3-layer stack of InSe in AbbA CaaC AccA stacking, stacking written from the bottom layer up, anion sites capitalized; LDA (remark: not checked against measurements); mean electrostatic potential at the atomic positions in layer 2 referenced to that in layer 1 (bottom layer counted first) 31.5 mV; mean electrostatic potential at the atomic positions in layer 3 referenced to that in layer 2 (bottom layer counted first) -19.8 mV
amorphous Ga-Zn-O with Ga:Zn = 2:1, O atom (neighbours Ga at 1.84 Å (which has 3 O), Ga at 1.86 Å (4 O), Zn at 1.97 Å (4 O); 2.79 Å from the defect) at an O vacancy (charge +1; the missing O was bonded to 2 Ga and 1 Zn; nearest metals Ga at 1.6 Å, Zn at 2.0 Å, Ga at 2.5 Å, Zn at 2.9 Å and Ga at 3.1 Å); HSE06 on r2SCAN geometries (remark: a learned potential made the glass; this form is never the stable one in HSE06); integrated s spin density within the atom's PAW sphere 0.007 electrons; p-projected spin density integrated over the atomic PAW sphere 0.042 electrons
the reaction RhCl* → Rh* + Cl* on Rh(211); optB88-vdW//rev-vdW-DF2 (remark: the same calculation in rev-vdW-DF2 missed its lab check); forward barrier E_a,fwd, referenced to the adsorbed reactant 0.19 eV
Si(100)-(2×1), with one F on each dimer atom, etch step (*Si)2SiF2 → the surface without it + SiF2(g) (SiF2 leaving; once the site has reacted with 1 F2), 1.18 nm² cell; transition-state theory on RPBE//r2SCAN+rVV10 (remark: r2SCAN+rVV10 missed its lab check on barriers; the products lie above the transition state; the saddle may be that of another motion); decimal logarithm of the rate constant for surmounting the barrier (s⁻¹) at T = 25 °C -21.1; decimal logarithm of the rate constant for surmounting the barrier (s⁻¹) at T = 250 °C -5.4; decimal logarithm of the rate constant for surmounting the barrier (s⁻¹) at T = 600 °C 2.9
alpha-cristobalite SiO2 (101) surface carrying 4.9 × 10¹⁴ single silanols/cm², band of the O-H stretch of weakly hydrogen-bonded OH bonded to Hf and Si (one mode per cell) at the reacting site after the step Hf-O-H* + HfCl4 → Hf-O-HfCl3* + HCl (earlier: HfCl4 binds at O-H and loses Cl as HCl, then H2O replaces the grafted group's Cl with OH, releasing HCl (three times)), cell covering 1.6 square nanometres; rev-vdW-DF2 (remark: the product may have lower forms); mean length of the bonds involved in the stretch 0.990 Å
Si2N2O in Cmc21, N on O's site, charge -1, atom: Si with 4 N at 1.62 to 1.77 Å, 1.6 Å from the defect; PBEsol ΔSCF on r2SCAN geometries (remark: such values missed their lab check; the frozen core may make Si's shifts 10 to 20% too large); Si 2p core-level shift relative to the perfect crystal -1.86 eV
uncovered (0001) face of ruthenium, surface Ru atom (bonded to 9 Ru, and to C of the adsorbate; 0.1 Å above the adsorbate-free surface's top heavy atom; one of 2 alike) beside reacted GaEt3 (split into C2H5Ga (on Ru) and 2 × C2H5 (on Ru)), surface coverage 0.99 nm⁻²; PBEsol ΔSCF on r2SCAN+rVV10 geometries (remark: its lab check passed, but had no case like this; other products may be lower); Ru 3d5/2 core-level binding energy (CLBE, Fermi-level reference, aligned to one measured peak) 279.78 eV; Ru 3d5/2 binding energy shift relative to the substrate peak -0.21 eV
aqueous conversion of [Sb(HPO4)(OH)2(H2O)]⁻ (seesaw, singlet, ligand bound by 1 phosphoryl O, protonated at phosphoryl O) to [Sb(H2PO4)(OH)3]⁻ (seesaw, singlet, ligand bound by 1 phosphoryl O, protonated at phosphoryl O ×2), balanced by liquid water; ligand, in any protonation state: phosphate; LC-ωPBE-D3(BJ)/SMD//B3LYP-D4 with no outer waters (remark: not checked against measurements); standard Gibbs energy difference (products − reactants) at 25 °C -2.4 kJ mol⁻¹
clean (111) facet of Cu, reaction HfCl4 → HfCl3* + Cl* at a full inhibitor layer of benzotriazole (bound by benzotriazole → C6H4N3* + ½ H2; 4.7 per nm²), less one molecule per cell,, surface cell area 1.48 nm², p = 10 Pa; transition-state theory on r2SCAN+rVV10 (remark: not checked against measurements; the inhibitors move aside, over an unknown barrier; the product can fall back, so it assumes a further step that takes 1 s; with estimated vibrations); base-10 logarithm of the per-site net rate in s⁻¹ at 150 °C, assuming no competing reactions -13.8; base-10 logarithm of the per-site net rate in s⁻¹ at 250 °C, assuming no competing reactions -11.0; base-10 logarithm of the per-site net rate in s⁻¹ at 350 °C, assuming no competing reactions -9.6
gas-phase addition of CH3OH to MoOF4 to form Mo(CH3O)(OH)F4; transition-state theory with Eckart tunneling on PBE0-D3(BJ)//ωB97X-D3(BJ) (ωB97X-V for some structures) (remark: not checked against measurements; may be far slower at low pressure); log10 of the high-pressure-limit rate constant (cm³ molecule⁻¹ s⁻¹) at 100 °C -24.4; log10 of the high-pressure-limit rate constant (cm³ molecule⁻¹ s⁻¹) at 200 °C -22.3; log10 of the high-pressure-limit rate constant (cm³ molecule⁻¹ s⁻¹) at 300 °C -20.9; log10 of the high-pressure-limit rate constant (cm³ molecule⁻¹ s⁻¹) at 400 °C -19.9
hydroxylated (-111) surface of monoclinic ZrO2, with 4.5 bridging OH groups per nm², H2O adsorbed on a full inhibitor layer of acetic acid (bound by AcOH + OH* → C2H3O2* + H2O; 4.5 per nm²), surface cell area 1.33 nm², p = 10 Pa; transition-state theory on ωB97M-V//r2SCAN+rVV10 (remark: r2SCAN+rVV10 missed its lab check on layers' densities and losses); log10(equilibrium coverage) of the molecularly adsorbed species at 250 °C, as a fraction of sites and with reactions neglected -0.9
zinc blende AlN with Lu on 33.3% of the cation sites, stress-free, one quasi-random Al32Lu16N48 cell; r2SCAN+rVV10 (remark: not checked against measurements); relative energy (wurtzite phase = 0) 97.5 meV per formula unit
polar orthorhombic HfO2 (space group Pca2_1) with 6.25% of the cations replaced by Y and 6.25% by Nb, fully relaxed, one Hf28Y2Nb2O64 SQS, uniform switching through the tetragonal P4_2/nmc structure; HSE06 on r2SCAN+rVV10 geometries; theoretical energy band gap (at the transition state) 4.83 eV
Ge-I, Ta interstitial; r2SCAN with HSE06 band edges (remark: an unsure finite-size correction; a lower state may be missing; unreliable, as a larger cell changes the relaxation energy greatly; this method missed its lab check on levels); mean energy of the phonons coupled to hole capture by a centre of charge 0 20 meV
hydroxylated monoclinic HfO2(-111) surface (2.3 terminal OH/nm², 2.3 bridging OH/nm²), Hf atom (bonded to 4 Cl, and to 2 O of the surface) of intact adsorbed HfCl4, surface coverage 0.76 nm⁻²; r2SCAN on r2SCAN+rVV10 geometries (remark: partly dissociated, with a bond stretched by over 18%; at best metastable, as a reacted form is lower; a bond of the surface opens); atoms-in-molecules (AIM) charge on Hf in the ground state 2.48 e; final-state Bader charge of Hf, including the core-hole charge 2.52 e; adsorbate's uptake of Bader electrons in response to core ionisation (overstates the charge transfer) 0.36
4H-SiC(0001), with one OH on each top Si atom, reaction O-H* + MoO2Cl2 → O-MoO2Cl* + HCl (first ligand exchange), cell cross-section 0.98 nm² parallel to the surface; r2SCAN+rVV10 (remark: on the hexagonally stacked one of this polytype's two terraces); formed Mo-O bond length in the final state (FS) 1.91 Å